DFT results

compound; symmetry; case; theory; remark; substitution energy E_sub [eV]
Sb₂SSeTe; R3m; substitutional bromine on the sulfur site (Br_S), 1-in-7 doping, with -1.5% equibiaxial strain parallel to (0001); PET-OMat-S (machine-learned potential); doubtful: it includes the strain energy of another functional's geometry; -0.2
MoSeTe; P6̄m2; substitutional arsenic on the selenium site (As_Se), 1-in-8 replacement; MACE-MPA-0+D3(BJ) (machine-learned potential); -; 1.3
W₂Se₃Te; P3m1; substitutional tantalum on the tungsten site (Ta_W) (next to 6 Se), 1-in-8 replacement; MACE-MPA-0+D3(BJ) (machine-learned potential); -; -1.1
indium aluminum nitride (In₂AlN₃); P3m1; substitutional mercury on the aluminum site (Hg_Al), 1-in-4 replacement; vdW-DF-C09; doubtful: it includes the strain energy of another functional's geometry; 4.6
lead nickel tin sulfide (PbNi₃SnS₂); R3̄m; substitutional gallium on the lead site (Ga_Pb), 1-in-4 replacement; DFT-PBE; -; -0.2
magnesium zinc oxide (MgZn₂O₃); Cm; substitutional gallium on the zinc site (Ga_Zn) (site 2 of 4), 1-in-12 replacement; DFT-PBE; -; -0.1
Al₄P₃As; Amm2; substitutional lead on the aluminum site (Pb_Al) (next to 1 As and 3 P), 1-in-16 replacement; MACE-MPA-0+D3(BJ) (machine-learned potential); -; 2.2
Ga2Al2N2AsP; P2; C substituting for P, 1 in 4; DFT-PBE; -; 1.5
Zn₂STe; R3m; substitutional phosphorus on the sulfur site (P_S), 1-in-7 replacement; DFT-PBE; -; 1.4
ZrSeF₂; P4/mmm; substitutional titanium on the zirconium site (Ti_Zr), 1-in-8 replacement; MACE-MPA-0 (machine-learned potential); -; 0.9
SnSi₄C₃Ge₂; Cm; substitutional phosphorus on the germanium site (P_Ge) (site 2 of 2), 1-in-6 replacement; PET-OMat-S (machine-learned potential); -; -1.0
Ga₄AsP₃; P4̄3m; substitutional germanium on the arsenic site (Ge_As), 1-in-4 replacement; DFT-PBE; doubtful: it includes the strain energy of another functional's geometry; 1.4